Compound  Space group  System  Theory  Remark  E_surf [J/m2]
KNa2P  Pmmn, no. 59  (010)-oriented surface, 16.0 Å thick layer  PBEsol+D3(BJ)-ATM  -  0.6
Cs3CoH6  Fm-3m, no. 225  (110)-oriented surface, 9.3 Å thick layer  GGA-PBEsol  -  0.3
CaRuGa2  Pnma, no. 62  (100)-oriented surface, 3.7 Å thick layer  r2SCAN meta-GGA  -  1.3
SrAuBi  P-6m2  (11-20) surface, 11.9 Å film  HSE06 hybrid DFT  doubtful: it includes the strain energy of another functional's geometry  0.6